Simulation summary

[r2SCAN] Ag12AlSn3 (space group P4/mmm): states at the Fermi level = 0.29 per eV per atom